| compound | symmetry | system | method | remark | energy of substitution [eV] |
|---|---|---|---|---|---|
| NbO8Si2Y | I-4 | point defect F_{O} (site 1 of 2), site fraction 1/16 | AM05 | doubtful: it includes the strain energy of another functional's geometry | 0.32 |
| CdMg2O6Zn3 | Cm | point defect Y_{Mg} (site 2 of 2), site fraction 1/6 | r²SCAN | - | -0.90 |
| CGe2Si | P-4m2 | point defect P_{Si}, site fraction 1/8 | GGA-PBEsol | - | -0.42 |
| 15R-zinc sulfide | - | point defect Se_{S} (site 4 of 5), site fraction 1/20 | MACE-MPA-0 (machine-learned potential) | - | 0.27 |
| alpha-silicon nitride | P31c | point defect C_{N} (site 4 of 4), site fraction 1/16 | r²SCAN+D3(BJ) | doubtful: it includes the strain energy of another functional's geometry | 3.96 |
| SnGe | R-3m | Mn substituting for Sn, 1 in 14 | GGA-PBEsol | - | 1.11 |
| indium arsenide (InAs) | - | point defect Pb_{In}, site fraction 1/16 | PET-OMAD-S+D3(BJ) (machine-learned potential) | - | 1.06 |
| SRO (SrRuO3) | Imma | point defect N_{O} (5-fold site), site fraction 1/18 | SevenNet-l3i5 (machine-learned potential) | - | 2.90 |
| AlAs4Ga2In | R3m | point defect Ru_{Ga} (site 1 of 4), site fraction 1/12 | r²SCAN+D3(BJ) | doubtful: it includes the strain energy of another functional's geometry | 2.27 |
| tungsten sulfoselenide (WSeS) | P-6m2 | point defect Bi_{S} (site 2 of 2), site fraction 1/12 | PET-OMat-S+D3(BJ) (machine-learned potential) | - | 2.47 |
| silicon (Si) | - | point defect Ga_{Si}, site fraction 1/32 | GGA-PBE | - | 0.65 |
| B2NbTi | Amm2 | point defect Mo_{Nb}, site fraction 1/7 | GGA-PBEsol | doubtful: it relaxed to a cell whose proportions differ from the given one's by over 8% | -0.02 |
| CdZn2S2Te | P3m1 | Cl substituting for S (site 1 of 4), 1 in 12 | GGA-PBEsol | - | 0.88 |
| NbCrN | P4/nmm | Mn substituting for Cr, 1 in 8 | r²SCAN | doubtful | 0.38 |
| Al2GaInN4 | P-42m | point defect Mg_{In}, site fraction 1/4 | RPBE+D3 | doubtful: it includes the strain energy of another functional's geometry | -0.46 |
| GePd6Si2 | P31m | point defect Li_{Pd} (11-fold site), site fraction 1/18 | GGA-PBEsol | - | -0.20 |
| anti-NiAs-type niobium nitride | - | point defect C_{N}, site fraction 1/18 | SevenNet-0 (machine-learned potential) | - | 0.94 |
| Ag2ClBr | P3m1 | Zn substituting for Ag (next to 1 Br and 3 Cl), 1 in 18 | PET-OMat-S (machine-learned potential) | - | -0.31 |
| CdTe3Zn2 | P63mc | point defect Cu_{Zn} (site 1 of 2), site fraction 1/12 | GGA-PBEsol | - | 1.11 |
| β-indium monoselenide | - | point defect As_{Se}, site fraction 1/16 | PET-OMat-S+D3(BJ) (machine-learned potential) | - | 1.40 |
| ordered Ga0.2Al0.8N | R3m | point defect Ge_{Ga}, site fraction 1/4 | PET-OMat-S (machine-learned potential) | - | 0.83 |
| Ga2LiNi | Fm-3m | point defect Ru_{Ni}, site fraction 1/8 | GGA-PBEsol | - | 0.18 |
| HfZr | P-6m2 | Na substituting for Zr, 1 in 18 | r²SCAN | doubtful: it includes the strain energy of another functional's geometry | 1.87 |
| AlILiP | R3m | point defect Hg_{Li}, site fraction 1/7 | GGA-PBE | doubtful: it includes the strain energy of another functional's geometry | 0.41 |
| ordered Ga0.5Al1.5O3 | R3 | point defect Sn_{Al} (site 1 of 3), site fraction 1/12 | SevenNet-0+D3(BJ) (machine-learned potential) | - | 5.35 |
| PdPb2 | I4/mcm | Au substituting for Pd, 1 in 8 | GGA-PBE | - | 0.37 |
| AlAs3BGa | P3m1 | point defect In_{Ga}, site fraction 1/9 | PET-OMat-S (machine-learned potential) | - | 0.73 |
| MgTe | Cmc21 | As substituting for Te, under +1.5% of biaxial strain in the (10-10) plane, 1 in 16 | MACE-MPA-0 (machine-learned potential) | - | 0.93 |
| Al2GaIn3Sb6 | P-4m2 | point defect Ge_{In} (site 1 of 2), site fraction 1/6 | PET-MAD-S 1.6 (machine-learned potential) | - | 0.88 |
| TaMoSe3Te | P3m1 | Bi substituting for Te, 1 in 4 | PET-OMat-S (machine-learned potential) | doubtful: it includes the strain energy of another functional's geometry | 1.16 |
| aluminum (Al) | - | point defect Si_{Al}, site fraction 1/27 | MACE-MPA-0 (machine-learned potential) | - | 0.43 |
| Co2GeNi2Si7 | Fmm2 | point defect As_{Si} (site 1 of 5), site fraction 1/14 | GGA-PBE | - | 0.84 |